First-principles data

TiVGe2 (Pmmm) by DFT-r2SCAN => density of states within about 0.2 eV of the Fermi level 0.654 states/eV per atom, mean Fermi velocity 3.963 10⁵ m/s
HfWTi2Si4 (Pm), (001) plane strained biaxially by +3% by DFT-PBEsol => density of states within about 0.2 eV of the Fermi level 0.637 states/eV per atom, energy relative to the unstrained cell 23.36 meV/atom, mean in-plane stress, positive in tension 8.062 GPa
ScZrIr4 (F-43m) by DFT-PBE => density of states within about 0.2 eV of the Fermi level 0.710 states/eV per atom
Pt3Hg (Pm-3m), (111) plane strained biaxially by +0.8% by DFT (LDA) => density of states within about 0.2 eV of the Fermi level 0.940 states/eV per atom, mean Fermi velocity 4.040 10⁵ m/s, energy relative to the unstrained cell 1.550 meV/atom, mean in-plane stress, positive in tension 2.125 GPa